Calculated properties

## tetragonal ordered SnCd0.5Zn0.5O2 (No. 123)
DFT-PBEsol results
bulk elastic modulus: 126 GPa

## rhombohedral Bi4Te2Se (No. 166)
GFN1-xTB (tight binding) results
bulk elastic modulus: 76 GPa

## Ir2Pd4Ge2Si (Pm)
PET-OMat-S (machine-learned potential) results
bulk elastic modulus: 160 GPa

## monoclinic AlInO3 (No. 12)
MACE-MPA-0+D3(BJ) (machine-learned potential) results
bulk elastic modulus: 149 GPa

## inverse perovskite PbSr3O
DFT-PBE results
bulk elastic modulus: 39 GPa

## rhombohedral ordered CdS0.5Se0.5 (No. 166)
DFT-PBEsol results
bulk elastic modulus: 78 GPa

## orthorhombic ordered Ga0.5Al0.5P0.5Sb0.5 (No. 25), lattice fixed to that of GaAlAsSb
DFT-PBEsol results
bulk elastic modulus: 50 GPa

## monoclinic ordered Sn0.375Si0.625 (No. 6)
SevenNet-l3i5 (machine-learned potential) results
bulk elastic modulus: 55 GPa

## rhombohedral Al2GaScO6 (No. 146)
SevenNet-l3i5 (machine-learned potential) results
bulk elastic modulus: 200 GPa

## monoclinic VTi3C2N2 (No. 8)
PET-MAD-S 1.6 (machine-learned potential) results
bulk elastic modulus: 268 GPa

## Ca3ZnS4 (Pm-3m)
DFT-PBEsol results
bulk elastic modulus: 65 GPa

## trigonal InCu2ScO4 (No. 164)
PBE+U+D3(BJ)-ATM results
bulk elastic modulus: 130 GPa

## ScLuIn2O6 (P-3m1)
MACE-MPA-0 (machine-learned potential) results
bulk elastic modulus: 154 GPa

## tetragonal TiNbCSi (No. 123)
MACE-MPA-0 (machine-learned potential) results
bulk elastic modulus: 190 GPa

## BaRuBi2 (I4/mmm)
SevenNet-l3i5 (machine-learned potential) results
bulk elastic modulus: 45 GPa

## trigonal Sn2Si4CGe5 (No. 156)
PET-OMat-S (machine-learned potential) results
bulk elastic modulus: 64 GPa